With r2SCAN meta-GGA, we obtain for Ba2Ir2Sn in C2/c a C_abs/V of a small sphere in water (400–700 nm) of 13 μm²/μm³ and a C_abs/V of a small sphere in water (700–1350 nm) of 4.2 μm²/μm³.
Calculations on Cr2Pt6B in Fm-3m with r2SCAN meta-GGA yield a C_abs/V of a small sphere in water (400–700 nm) of 13 μm²/μm³ and a C_abs/V of a small sphere in water (700–1350 nm) of 4.5 μm²/μm³.